Simulation summary

Cd2Sn2As2PSb (C2); r2SCAN meta-GGA; mean distance from As to its 4 nearest neighbours: 2.656 Å; mean distance from P to its 4 nearest neighbours: 2.555 Å